Compound & Case & Functional & Remark & Result \\
\hline
Te substituting for Si at the NiSi(100)/Si(111) interface & impurity sheet density 1.3×10¹⁴ cm⁻² & DFT (r2SCAN) & the contact is strongly strained; an idealized interface; this method failed its lab check & site energy w.r.t. the main interface site (substitutional, bulk-like Si) 1.48 eV; E(Si site, 6th atomic layer of Si) − E(main interface site) 1.28 eV; dopant energy on the Si lattice site in the third Si atomic layer from the interface, relative to the primary interface site 0.61 eV; solute energy relative to the main interface site (Si site, second atomic layer on the Si side) 0.36 eV; energy with respect to the main interfacial site when replacing Si in the first atomic layer of silicon 0.00 eV; E(Si site, bulk NiSi) − E(main interface site) 1.29 eV \\
Si→B substitution at the NiSi2(001)/Si(001) junction interface & impurity sheet density 1.69×10¹⁴ cm⁻² & DFT (r2SCAN) & a nearly equal site gives another shift; an idealized interface; this method failed its lab check & site energy w.r.t. the main interface site (substitutional, bulk-like Si) 0.62 eV; ΔE (substituting for Si in Si atomic layer 7, with respect to the main interfacial site) 0.44 eV; dopant energy on the Si lattice site in the third Si atomic layer from the interface, relative to the primary interface site 0.07 eV; solute energy relative to the main interface site (Si site, second atomic layer on the Si side) 0.00 eV; energy with respect to the main interfacial site when replacing Si in the first atomic layer of silicon 0.28 eV; E(Si site, bulk NiSi2) − E(main interface site) 1.03 eV \\
W_Ti at the C54-TiSi2(010)/Si(001) interface & impurity sheet density 1.35×10¹⁴ cm⁻² & hybrid DFT (HSE06) & the contact is strongly strained; an idealized interface; the same calculation in r2SCAN failed its lab check & relative energy of a dopant substituting for Ti in the 2nd atomic layer of C54 TiSi2 (main interface site = 0) 0.00 eV; ΔE(X_Ti, bulk C54-TiSi2), referenced to the main interface site -0.01 eV \\
PtSi(110) film on Si(111) substrate, Ni on the Pt site at the interface & impurity sheet density 1.3×10¹⁴ cm⁻² & hybrid DFT (HSE06) & an idealized interface; the same calculation in r2SCAN failed its lab check & relative energy (Pt site in the 2nd atomic layer of PtSi vs. main interface site) 0.00 eV; E(Pt site, bulk PtSi) − E(main interface site) -0.15 eV \\
C substituting for Si at the type-A CoSi2(111)/Si(111) interface & impurity sheet density 1.95×10¹⁴ cm⁻² & hybrid DFT (HSE06) & another sort of site lies lower; the contact is strongly strained; a lone dopant may differ; an idealized interface; the same calculation in r2SCAN failed its lab check & site energy w.r.t. the main interface site (substitutional, bulk-like Si) 0.05 eV; dopant energy on the Si lattice site in the third Si atomic layer from the interface, relative to the primary interface site 0.00 eV; E(Si site, bulk CoSi2) − E(main interface site) 1.71 eV \\
interfacial Ru_Ni in NiGe(001)/Ge(001) & impurity sheet density 1.03×10¹⁴ cm⁻² & hybrid DFT (HSE06) & the contact is strongly strained; an idealized interface; the same calculation in r2SCAN failed its lab check & ΔE vs. main interface site (replacing Ni, NiGe atomic layer 5) 0.00 eV; E(Ni site, bulk NiGe) − E(main interface site) 0.36 eV \\
H in an interfacial interstitial site of the Ge-on-Si(111) heterostructure & impurity sheet density 1.95×10¹⁴ cm⁻² & hybrid DFT (HSE06) & - & energy change on moving from the main interface site to an interstitial site in the bulk of silicon 0.04 eV; ΔE (main interface site → interfacial interstitial site) -0.01 eV; energy change on moving from the main interface site to an interstitial site in the bulk of germanium 0.04 eV \\
N substituting for Si at the TiSi(111)/Si(001) interface & impurity sheet density 1.12×10¹⁴ cm⁻² & DFT (r2SCAN) & another sort of site lies lower; an idealized interface; this method failed its lab check & ΔE vs. main interface site (Si site, TiSi atomic layer 1) 0.15 eV; E(Si site, bulk TiSi) − E(main interface site) 1.42 eV; energy of an interstitial in TiSi away from the interface, relative to the main interface site 1.11 eV \\
Al in place of Si at the interface of TiSi(001) on Si(111) & 1.95×10¹⁴ per cm² & DFT (r2SCAN) & a nearly equal site gives another shift; the contact is strongly strained; an idealized interface; this method failed its lab check & site energy w.r.t. the main interface site (substitutional, bulk-like Si) 0.94 eV; E(Si site, 6th atomic layer of Si) − E(main interface site) 0.86 eV; dopant energy on the Si lattice site in the third Si atomic layer from the interface, relative to the primary interface site 0.49 eV; solute energy relative to the main interface site (Si site, second atomic layer on the Si side) 0.00 eV; energy with respect to the main interfacial site when replacing Si in the first atomic layer of silicon 0.23 eV; relative energy (Si site in the 2nd atomic layer of TiSi vs. main interface site) 0.10 eV \\
Ga in place of Ge or Si at the interface of NiSi0.5Ge0.5(010) on Si0.5Ge0.5(001) & 1.62×10¹⁴ per cm² & DFT (r2SCAN) & an idealized interface; this method failed its lab check & E(Ge site, bulk Si0.5Ge0.5) − E(main interface site) 0.88 eV; E(Si site, bulk Si0.5Ge0.5) − E(main interface site) 0.85 eV; dopant energy when replacing silicon in the seventh atomic layer on the Si0.5Ge0.5 side, referenced to the principal interface site 0.83 eV; E_rel (replacing Ge, Si0.5Ge0.5 atomic layer 3, ref. main interface site) 0.65 eV; ΔE vs. main interface site (Ge site, Si0.5Ge0.5 atomic layer 1) 0.30 eV; relative energy (Si site in the 2nd atomic layer of NiSi0.5Ge0.5 vs. main interface site) 0.28 eV \\
interfacial Y occupying the Ni site in the NiSi0.5Ge0.5(010)/Si0.5Ge0.5(001) junction & impurity sheet density 1.62×10¹⁴ cm⁻² & hybrid DFT (HSE06) & another sort of site lies lower; a lone dopant may differ; an idealized interface; the same calculation in r2SCAN failed its lab check & relative energy (Ge site in the 2nd atomic layer of NiSi0.5Ge0.5 vs. main interface site) -0.49 eV; relative energy (Ni site in the 2nd atomic layer of NiSi0.5Ge0.5 vs. main interface site) 0.00 eV; E(Ni site, bulk NiSi0.5Ge0.5) − E(main interface site) 1.95 eV \\
Cu as an interstitial at the interface of Ge on Si(110) & 1.59×10¹⁴ per cm² & hybrid DFT (HSE06) & another sort of site lies lower & energy change on moving from the main interface site to an interstitial site in the bulk of silicon -0.04 eV; ΔE (main interface site → interfacial interstitial site) 0.00 eV; solute energy relative to the main interface site (Ge site, second atomic layer on the Ge side) 0.05 eV; energy change on moving from the main interface site to an interstitial site in the bulk of germanium 0.27 eV \\
B substituting for Si at the IrSi(001)/Si(111) interface & impurity sheet density 1.3×10¹⁴ cm⁻² & DFT (r2SCAN) & another sort of site lies lower; the contact is strongly strained; an idealized interface; this method failed its lab check & site energy w.r.t. the main interface site (substitutional, bulk-like Si) 0.51 eV; E(Si site, 6th atomic layer of Si) − E(main interface site) 0.46 eV; dopant energy on the Si lattice site in the third Si atomic layer from the interface, relative to the primary interface site 0.32 eV; solute energy relative to the main interface site (Si site, second atomic layer on the Si side) 0.17 eV; energy with respect to the main interfacial site when replacing Si in the first atomic layer of silicon 0.00 eV; relative energy (Ir site in the 2nd atomic layer of IrSi vs. main interface site) 0.05 eV \\
Se substituting for Si at the ScSi(010)/Si(001) interface & impurity sheet density 1.69×10¹⁴ cm⁻² & DFT (r2SCAN) & a lone dopant may differ; an idealized interface; this method failed its lab check & site energy w.r.t. the main interface site (substitutional, bulk-like Si) 3.31 eV; ΔE (substituting for Si in Si atomic layer 7, with respect to the main interfacial site) 3.32 eV; dopant energy on the Si lattice site in the third Si atomic layer from the interface, relative to the primary interface site 3.04 eV; energy with respect to the main interfacial site when replacing Si in the first atomic layer of silicon 0.00 eV; E(Si site, bulk ScSi) − E(main interface site) 1.20 eV \\
substitutional As impurity (Ge or Si site) at the Si0.75Ge0.25-on-Si(001) interface & impurity sheet density 1.69×10¹⁴ cm⁻² & DFT (r2SCAN) & the alloy is an ordered stand-in & E(Si site, bulk Si0.75Ge0.25) − E(main interface site) 0.05 eV; E(Ge site, bulk Si0.75Ge0.25) − E(main interface site) -0.01 eV \\
Sb substituting for Si at the Ti5Si3(0001)/Si(111) interface & impurity sheet density 1.95×10¹⁴ cm⁻² & hybrid DFT (HSE06) & the contact is strongly strained; a lone dopant may differ; an idealized interface; the same calculation in r2SCAN failed its lab check & site energy w.r.t. the main interface site (substitutional, bulk-like Si) 1.14 eV; dopant energy on the Si lattice site in the third Si atomic layer from the interface, relative to the primary interface site 0.37 eV; solute energy relative to the main interface site (Si site, second atomic layer on the Si side) 0.00 eV; E(Si site, bulk Ti5Si3) − E(main interface site) 0.41 eV \\